DFT results

CdAlTi₆P (P-62c) was studied in r2SCAN meta-GGA, where its crystallographic density Dx equals 5.034 g/cm^3, its average nearest-neighbor distance equals 2.629 Å, its lattice constant a equals 7.262 Å, its c-axis lattice parameter equals 6.610 Å, its mean interatomic distance between cadmium and its 11 nearest neighbouring atoms equals 2.893 Å and its mean interatomic distance between aluminum and its 11 nearest neighbouring atoms equals 2.880 Å.

PdPt3S8 (C2/m) was studied in r2SCAN meta-GGA, where its crystallographic density Dx equals 7.290 g/cm^3, its average nearest-neighbor distance equals 2.390 Å, its lattice constant a equals 10.57 Å, its b-axis lattice constant equals 7.354 Å, its c-axis lattice parameter equals 7.668 Å and its angle between the a and c axes of the conventional cell equals 133.6 deg.

Al₃ScCu₄Sr₄N₄ (I4mm) was studied in r2SCAN meta-GGA, where its crystallographic density Dx equals 4.574 g/cm^3, its average nearest-neighbor distance equals 2.184 Å, its lattice constant a equals 5.382 Å, its c-axis lattice parameter equals 19.72 Å, its mean nearest-neighbor distance dNN(Al) equals 1.793 Å and its mean nearest-neighbor distance dNN(Sc) equals 1.901 Å.

Within DFT (PBEsol), Au2AgPd7Sn2 (Cm) is found to have a crystallographic density Dx of 12.82 g/cm^3, an average nearest-neighbor distance of 2.761 Å, a lattice constant a of 6.016 Å, a b-axis lattice constant of 9.066 Å, a c-axis lattice parameter of 7.206 Å and an angle between the a and c axes of the conventional cell of 102.0 deg.

Cu₈CaBaP₄ (C2/m) was studied in r2SCAN meta-GGA, where its crystallographic density Dx equals 5.870 g/cm^3, its average nearest-neighbor distance equals 2.417 Å, its lattice constant a equals 7.863 Å, its b-axis lattice constant equals 7.993 Å, its c-axis lattice parameter equals 7.546 Å and its angle between the a and c axes of the conventional cell equals 105.0 deg.

Ti4InSn (P-6m2) was studied in r2SCAN meta-GGA, where its crystallographic density Dx equals 6.429 g/cm^3, its average nearest-neighbor distance equals 2.754 Å and its mean interatomic distance between indium and its 11 nearest neighbouring atoms equals 2.942 Å.

Within HSE06 hybrid DFT, Cd₂K₂F₂Br₃Cl (Pm) is found to have a crystallographic density Dx of 3.498 g/cm^3, an average nearest-neighbor distance of 2.480 Å, a lattice constant a of 7.606 Å, a b-axis lattice constant of 4.115 Å, a c-axis lattice parameter of 9.871 Å and an angle between the a and c axes of the conventional cell of 108.8 deg.

Within HSE06 hybrid DFT, V₂CaSr₂O₈ (Cm) is found to have a crystallographic density Dx of 4.114 g/cm^3, an average nearest-neighbor distance of 1.868 Å, a lattice constant a of 9.865 Å, a b-axis lattice constant of 5.573 Å, a c-axis lattice parameter of 7.243 Å and an angle between the a and c axes of the conventional cell of 115.5 deg.

Mg₅SrSe₂S₄ (C2) was studied in HSE06 hybrid DFT, where its crystallographic density Dx equals 3.415 g/cm^3, its average nearest-neighbor distance equals 2.613 Å, its lattice constant a equals 6.651 Å, its b-axis lattice constant equals 11.56 Å, its c-axis lattice parameter equals 6.639 Å and its angle between the a and c axes of the conventional cell equals 109.3 deg.

Within DFT (PBEsol), ZnPb2SnSe2S2 (P21/m) is found to have a crystallographic density Dx of 6.616 g/cm^3, an average nearest-neighbor distance of 2.583 Å, a lattice constant a of 6.685 Å, a b-axis lattice constant of 4.103 Å, a c-axis lattice parameter of 15.37 Å and an angle between the a and c axes of the conventional cell of 102.3 deg.

W₃Mo₃Si₂ (R32) was studied in r2SCAN meta-GGA, where its crystallographic density Dx equals 12.65 g/cm^3, its average nearest-neighbor distance equals 2.520 Å, its lattice constant a equals 6.928 Å, its c-axis lattice parameter equals 8.484 Å, its mean interatomic distance between molybdenum and its 14 nearest neighbouring atoms equals 2.847 Å and its mean interatomic distance between tungsten and its 14 nearest neighbouring atoms equals 2.846 Å.

AlNiCeSi₃ (Cmcm) was studied in r2SCAN meta-GGA, where its crystallographic density Dx equals 5.216 g/cm^3, its average nearest-neighbor distance equals 2.496 Å, its lattice constant a equals 3.835 Å, its b-axis lattice constant equals 16.86 Å, its c-axis lattice parameter equals 6.106 Å and its mean nearest-neighbor distance dNN(Al) equals 2.364 Å.